Simulation summary

crystal	case	functional	remark	result
gaseous MoO2(Me-amd)	name: (N,N'-dimethylacetamidinato)dioxomolybdenum	binary-encounter-Bethe (BEB) theory on Hartree-Fock orbitals with an ωB97M-V threshold	not checked against measurements; Hartree-Fock's electronic state may differ from DFT's	Maxwellian EII rate coefficient at kT_e = 2 eV 5.4e-16 m³/s; Maxwellian EII rate coefficient at kT_e = 3 eV 3.6e-15 m³/s; Maxwellian EII rate coefficient at kT_e = 5 eV 2.2e-14 m³/s; Maxwellian EII rate coefficient at kT_e = 10 eV 1.2e-13 m³/s
otherwise uncovered silicon (001) surface with 2×1 periodicity	reaction Al(CH3)2* → AlCH3* + CH3* (decomposition of an adsorbed fragment; the group's CH3 moves to a surface Si atom that is three or more bonds from its site, and its Al atom bonds to a surface Si atom that is two bonds from its site) at the two atoms of one dimer (Si-Al(CH3)2 and Si-CH3), 2.36 nm² slab cell	rev-vdW-DF2//r²SCAN+rVV10	not checked against measurements; the surface rearranged as it relaxed	reaction energy to the product at the most stable site found -1.27 eV